Simulation summary

r2SCAN+rVV10 run on trimethylsilylated α-cristobalite SiO2(101) (2.4 OSiMe3/nm², 2.4 OH/nm²), band of the rock of CH3 bonded to Si (mixed with the antisymmetric Si-C stretch of CH3 bonded to Si; the 3rd highest in wavenumber of 3 such; one mode per cell) at the reacting site after the step O-H* + HfCl4 → O-HfCl3* + HCl, 1.6 nm² cell (remark: such values missed their lab check in r2SCAN+rVV10; one of several forms of this termination; the product may have lower forms) finished: harmonic wavenumber = 706 cm-1, harmonic wavenumber with D in place of H = 554 cm-1